Computed values

| Crystal | System | Method | Remark | Result |
|---|---|---|---|---|
| elementary step Pt(CH$_3$)$_2$(CO)$_2$* + O* → Pt(CH$_3$)$_2$(CO)* + CO$_2$* on Pt(111) | - | harmonic transition-state theory on rev-vdW-DF2 | this method missed its lab check on barriers | log10 of the forward rate constant in site⁻¹ s⁻¹ at 200 °C and unit coverages 2.1; log10 of the forward rate constant in site⁻¹ s⁻¹ at 300 °C and unit coverages 4.1; log10 of the forward rate constant in site⁻¹ s⁻¹ at 400 °C and unit coverages 5.4; base-10 logarithm of the per-site reverse rate constant in s⁻¹ at 300 °C and unit coverages -1.9 |
| conversion of adsorbed NH$_2$ and adsorbed oxygen into adsorbed NH and adsorbed OH on Hf/N-terminated HfN(100) | - | harmonic transition-state theory on r²SCAN+rVV10//rev-vdW-DF2 | the same calculation in rev-vdW-DF2 missed its lab check on barriers | log10 of the forward rate constant in site⁻¹ s⁻¹ at 200 °C and unit coverages 9.1; log10 of the forward rate constant in site⁻¹ s⁻¹ at 300 °C and unit coverages 9.8; log10 of the forward rate constant in site⁻¹ s⁻¹ at 400 °C and unit coverages 10.3; base-10 logarithm of the per-site reverse rate constant in s⁻¹ at 300 °C and unit coverages 11.7 |
| reaction Al(CH3CH(CH2)CH3)3I* → Al(CH3CH(CH2)CH3)2I* + CH3CH(CH2)CH3* on Al/Cu-terminated θ-CuAl2(101) | - | harmonic transition-state theory on r²SCAN+rVV10//rev-vdW-DF2 | the same calculation in rev-vdW-DF2 missed its lab check on barriers; an earlier saddle may be higher; only an estimate, as no saddle converged | log10 of the rate constant of the forward reaction in s⁻¹ at 200 °C 9.5; log10 of the rate constant of the forward reaction in s⁻¹ at 300 °C 10.0; log10 of the rate constant of the forward reaction in s⁻¹ at 400 °C 10.4; base-10 logarithm of the per-site reverse rate constant in s⁻¹ at 300 °C and unit coverages 2.7 |
| CFO* → CF* + O* on Rh(100) | - | harmonic transition-state theory on optB88-vdW//rev-vdW-DF2 | the same calculation in rev-vdW-DF2 missed its lab check on barriers | log10 of the rate constant of the forward reaction in s⁻¹ at 200 °C 2.0; log10 of the rate constant of the forward reaction in s⁻¹ at 300 °C 3.9; log10 of the rate constant of the forward reaction in s⁻¹ at 400 °C 5.3; base-10 logarithm of the per-site reverse rate constant in s⁻¹ at 300 °C and unit coverages 2.7 |
| reaction Mo(PF3)* → Mo* + PF3* on Mo/Si-terminated tetragonal MoSi2(110) | - | harmonic transition-state theory on RPBE//rev-vdW-DF2 | a ligand is bound by another atom than usual; the saddle has no imaginary mode on a rigid slab | log10 of the rate constant of the forward reaction in s⁻¹ at 200 °C 11.8; log10 of the rate constant of the forward reaction in s⁻¹ at 300 °C 11.9; log10 of the rate constant of the forward reaction in s⁻¹ at 400 °C 12.0 |
| the reaction AlCpI2* → AlCpI* + I* on Al/Rh-terminated RhAl(110) | - | harmonic transition-state theory on r²SCAN+rVV10//rev-vdW-DF2 | the same calculation in rev-vdW-DF2 missed its lab check on barriers; an adsorbate's ring lies on the surface, and has nearly left its metal | log10 of the rate constant of the forward reaction in s⁻¹ at 200 °C 10.3; log10 of the rate constant of the forward reaction in s⁻¹ at 300 °C 10.7; log10 of the rate constant of the forward reaction in s⁻¹ at 400 °C 11.0; base-10 logarithm of the per-site reverse rate constant in s⁻¹ at 300 °C and unit coverages 5.6 |
| reaction Co(EtCp)2* → Co(cyclo[C(CHCH3)CHCHCHCH])(EtCp)* + H* on Si-terminated CoSi2(111) precovered with 5.4 Cl per nm² | slab area 1.49 × 10⁻¹⁴ cm² per cell | harmonic transition-state theory on RPBE//rev-vdW-DF2 | includes a transfer of charge that depends on the cell, and is probably overstated; may be too fast, as any rise to the separated fragments isn't counted | log10 of the rate constant of the forward reaction in s⁻¹ at 200 °C -0.7; log10 of the rate constant of the forward reaction in s⁻¹ at 300 °C 1.7; log10 of the rate constant of the forward reaction in s⁻¹ at 400 °C 3.4 |
| decomposition of surface-bound CH$_3$CH$_2$I to surface-bound CH$_2$CH$_2$I and H on Ir(111) with 7.8 coadsorbed Cl atoms per nm² | slab area 1.03 × 10⁻¹⁴ cm² per cell | harmonic transition-state theory on RPBE//rev-vdW-DF2 | the barrier may be too high, as the path starts above the reactants' lowest state; the layer rearranges into a higher form than its reference, and a lower one may exist; the search may have missed a lower arrangement of the layer; the reactant is unbound in this method, so this means little | log10 of the rate constant of the forward reaction in s⁻¹ at 200 °C 0.1; log10 of the rate constant of the forward reaction in s⁻¹ at 300 °C 2.2; log10 of the rate constant of the forward reaction in s⁻¹ at 400 °C 3.7 |
| dissociation of adsorbed Ru(dmbd)(CO)$_3$ into adsorbed Ru(CO)$_3$ and adsorbed dmbd on Ru(10-15) | dmbd: 2,3-dimethylbutadiene | harmonic transition-state theory on r²SCAN+rVV10//rev-vdW-DF2 | the same calculation in rev-vdW-DF2 missed its lab check on barriers; it probably has a faster way to split; DFT didn't follow the whole path | log10 of the rate constant of the forward reaction in s⁻¹ at 200 °C 8.0; log10 of the rate constant of the forward reaction in s⁻¹ at 300 °C 9.0; log10 of the rate constant of the forward reaction in s⁻¹ at 400 °C 9.7; base-10 logarithm of the per-site reverse rate constant in s⁻¹ at 300 °C and unit coverages -0.9 |
| CoH(PF$_3$)$_4$_ads → CoH(PF$_3$)$_3$_ads + PF$_3$_ads on the Co/Si-terminated (100) face of CoSi (areal density of preadsorbed Si = 15.4 nm⁻²) | slab area 1.56 × 10⁻¹⁴ cm² per cell | harmonic transition-state theory on optB88-vdW//rev-vdW-DF2 | the same calculation in rev-vdW-DF2 missed its lab check on clean surfaces' barriers; the layer is metastable; a lower path, on which other bonds change too, may exist | log10 of the rate constant of the forward reaction in s⁻¹ at 200 °C -1.0; log10 of the rate constant of the forward reaction in s⁻¹ at 300 °C 1.6; log10 of the rate constant of the forward reaction in s⁻¹ at 400 °C 3.4; base-10 logarithm of the per-site reverse rate constant in s⁻¹ at 300 °C and unit coverages -4.0; reactive sticking coefficient at 300 °C (log10) -8.5 |
| reaction Ti(N(CH3)2)2Cl2* → Ti(N(CH3)2)2Cl* + Cl* on Al-terminated Al3Ti(110) precovered with 17.1 H per nm² | slab area 1.4 × 10⁻¹⁴ cm² per cell | harmonic transition-state theory on rev-vdW-DF2 | this method missed its lab check on clean surfaces' barriers; the layer rearranges into a higher form than its reference, and a lower one may exist; the barrier may be far too high, as the path may not begin at the reactant's lowest pose; the search may have missed a lower arrangement of the layer; may be too fast, as any rise to the separated fragments isn't counted | log10 of the rate constant of the forward reaction in s⁻¹ at 200 °C 8.2; log10 of the rate constant of the forward reaction in s⁻¹ at 300 °C 9.3; log10 of the rate constant of the forward reaction in s⁻¹ at 400 °C 10.0 |
| the reaction NiCp(NO)* → Ni(cyclo[CCHCHCHCH])(NO)* + H* on Al-terminated Ni2Al3(10-11) | - | harmonic transition-state theory on optB88-vdW//rev-vdW-DF2 | the same calculation in rev-vdW-DF2 missed its lab check on barriers; it probably has a faster way to split; only an estimate, as no saddle converged; further bonds break past the saddle | log10 of the rate constant of the forward reaction in s⁻¹ at 200 °C 10.9; log10 of the rate constant of the forward reaction in s⁻¹ at 300 °C 11.4; log10 of the rate constant of the forward reaction in s⁻¹ at 400 °C 11.7; base-10 logarithm of the per-site reverse rate constant in s⁻¹ at 300 °C and unit coverages 9.7; reactive sticking coefficient at 300 °C (log10) 0.0 |
| the reaction ZrI4* + AlI3* → AlI4* + ZrI3* on Al-terminated D023-ZrAl3(110) | - | harmonic transition-state theory on RPBE//rev-vdW-DF2 | the path's real top is probably higher; only an estimate, as no saddle converged; further bonds break past the saddle | log10 of the forward rate constant in site⁻¹ s⁻¹ at 200 °C and unit coverages 1.9; log10 of the forward rate constant in site⁻¹ s⁻¹ at 300 °C and unit coverages 3.8; log10 of the forward rate constant in site⁻¹ s⁻¹ at 400 °C and unit coverages 5.1; base-10 logarithm of the per-site reverse rate constant in s⁻¹ at 300 °C and unit coverages 12.0 |
| reaction Mo(PhEt)2* → Mo(cyclo[C(CHCH3)CHCHCHCHCH])(PhEt)* + H* on Mo(110) precovered with 4.6 NH per nm² | 1.75 nm² cell, PhEt: ethylbenzene | harmonic transition-state theory on rev-vdW-DF2 | this method missed its lab check on clean surfaces' barriers; the barrier may be far too high, as the path may not begin at the reactant's lowest pose; may be too fast, as any rise to the separated fragments isn't counted | log10 of the rate constant of the forward reaction in s⁻¹ at 200 °C 10.2; log10 of the rate constant of the forward reaction in s⁻¹ at 300 °C 10.8; log10 of the rate constant of the forward reaction in s⁻¹ at 400 °C 11.2 |
| reaction Al(N(CH$_3$)$_2$)3* → Al(N(CH$_3$)$_2$)2* + N(CH$_3$)$_2$* on Al-terminated RuAl(100) precovered with 16.1 O per nm² | slab area 1.61 × 10⁻¹⁴ cm² per cell | harmonic transition-state theory on rev-vdW-DF2 | this method missed its lab check on clean surfaces' barriers; the surface itself rearranges; the layer rearranges into a lower form than its reference; counts from the reactant's rearranged layer; the top may be too high, as its layer is in a higher form than the reactant's; may include a further rebuilding of the surface; only an estimate, as no saddle converged; may be too fast, as any rise to the separated fragments isn't counted | log10 of the rate constant of the forward reaction in s⁻¹ at 200 °C -3.8; log10 of the rate constant of the forward reaction in s⁻¹ at 300 °C -0.7; log10 of the rate constant of the forward reaction in s⁻¹ at 400 °C 1.4 |
| the reaction SiH3SiH2* → SiH3* + SiH2* on Ni-terminated δ-Ni2Si(100) (axes b < a < c) precovered with 13.4 Si per nm² | 1.05 nm² cell | harmonic transition-state theory on RPBE//rev-vdW-DF2 | the surface itself rearranges | log10 of the rate constant of the forward reaction in s⁻¹ at 200 °C -3.1; log10 of the rate constant of the forward reaction in s⁻¹ at 300 °C -0.4; log10 of the rate constant of the forward reaction in s⁻¹ at 400 °C 1.5; base-10 logarithm of the per-site reverse rate constant in s⁻¹ at 300 °C and unit coverages -3.1 |
| reaction Ni(tmeda)Cl2* → Ni(tmeda)Cl* + Cl* on Al/Ni-terminated NiAl(110) precovered with 3.0 CH3CH(CH2)CH3 per nm² | 1.64 nm² cell, tmeda: tetramethylethylenediamine | harmonic transition-state theory on r²SCAN+rVV10//rev-vdW-DF2 | the same calculation in rev-vdW-DF2 missed its lab check on clean surfaces' barriers; the barrier may be far too high, as the path may not begin at the reactant's lowest pose; may be too fast, as any rise to the separated fragments isn't counted; may be bound too weakly, as this method favours another spin | log10 of the rate constant of the forward reaction in s⁻¹ at 200 °C 11.9; log10 of the rate constant of the forward reaction in s⁻¹ at 300 °C 12.0; log10 of the rate constant of the forward reaction in s⁻¹ at 400 °C 12.0 |
| H loss from adsorbed SiH$_2$Cl$_2$ to give SiHCl$_2$* and H* on the Ni/Si termination of NiSi(111) after preadsorption of 1.7 CH$_2$CHCH$_2$/nm² | slab area 1.16 × 10⁻¹⁴ cm² per cell | harmonic transition-state theory on r²SCAN+rVV10//rev-vdW-DF2 | the same calculation in rev-vdW-DF2 missed its lab check on clean surfaces' barriers; the saddle is mainly another motion than the bond's breaking | log10 of the rate constant of the forward reaction in s⁻¹ at 200 °C 10.9; log10 of the rate constant of the forward reaction in s⁻¹ at 300 °C 11.0; log10 of the rate constant of the forward reaction in s⁻¹ at 400 °C 11.1; base-10 logarithm of the per-site reverse rate constant in s⁻¹ at 300 °C and unit coverages -1.4; log10 of the unblocked reaction probability per gas-surface encounter at 300 °C (no blocking by the layer) -1.2 |
| reaction Cu(CH$_3$C(O)CHC(CH$_2$)O)* → Cu* + CH$_3$C(O)CHC(CH$_2$)O* on Al/Cu-terminated η2-CuAl(001) (axes b < c < a) | - | harmonic transition-state theory on optB88-vdW//rev-vdW-DF2 | the same calculation in rev-vdW-DF2 missed its lab check on barriers | log10 of the rate constant of the forward reaction in s⁻¹ at 200 °C 6.9; log10 of the rate constant of the forward reaction in s⁻¹ at 300 °C 7.9; log10 of the rate constant of the forward reaction in s⁻¹ at 400 °C 8.7; base-10 logarithm of the per-site reverse rate constant in s⁻¹ at 300 °C and unit coverages 6.2 |
| formation of Mo(NH)Br* and HBr* from Mo(HBr)(NH)Br* on the Mo/N-terminated (001) facet of β-phase Mo$_2$N | - | harmonic transition-state theory on r²SCAN+rVV10//rev-vdW-DF2 | the same calculation in rev-vdW-DF2 missed its lab check on barriers; the program warned about an electronic state | log10 of the rate constant of the forward reaction in s⁻¹ at 200 °C 5.8; log10 of the rate constant of the forward reaction in s⁻¹ at 300 °C 6.9; log10 of the rate constant of the forward reaction in s⁻¹ at 400 °C 7.8 |
| reaction MoH2(cyclo[CCHCHCHCH])(Cp)* → MoH2(Cp)* + cyclo[CCHCHCHCH]* on Si-terminated Mo5Si3(110) | - | harmonic transition-state theory on RPBE//rev-vdW-DF2 | - | log10 of the rate constant of the forward reaction in s⁻¹ at 200 °C 12.3; log10 of the rate constant of the forward reaction in s⁻¹ at 300 °C 12.4; log10 of the rate constant of the forward reaction in s⁻¹ at 400 °C 12.5; base-10 logarithm of the per-site reverse rate constant in s⁻¹ at 300 °C and unit coverages 1.0 |
| reaction AlH3(N(CH3)3)* → AlH2(N(CH3)3)* + H* on Al/Ir-terminated IrAl(110) precovered with 2.9 CH2CHCH2 per nm² | slab area 1.02 × 10⁻¹⁴ cm² per cell | harmonic transition-state theory on optB88-vdW//rev-vdW-DF2 | the same calculation in rev-vdW-DF2 missed its lab check on clean surfaces' barriers; a bond is so stretched that an adsorbate may be little more than its pieces; only an estimate, as no saddle converged; may be too fast, as any rise to the separated fragments isn't counted | log10 of the rate constant of the forward reaction in s⁻¹ at 200 °C 8.2; log10 of the rate constant of the forward reaction in s⁻¹ at 300 °C 9.1; log10 of the rate constant of the forward reaction in s⁻¹ at 400 °C 9.7 |